Calculated properties

Q: What does r2SCAN+rVV10 give for a (011) slab of C7H3AgN2O6 [P21/c, monoclinic] (O (out of CO2) termination above O (out of C3O2), N, O, CH, H, CON, C, H, C3O (out of C3O2), CO (out of CO2) and CNH, from the bulk band edges)?
A: The electron affinity is 5.61 eV.